Calculated properties

With hybrid DFT (HSE06), we obtain for an Al interstitial defect (Al$_{\mathrm{i}}$) in orthorhombic ordered Mg$_{0.5}$Zn$_{0.5}$O [Pmc2$_1$, #26] (atomically ordered alloy) (remark: this charge state isn't settled) a shortest Al–O separation, defect charge +3 of 1.76 Å and a shortest Al–O separation, defect charge +1 of 1.82 Å.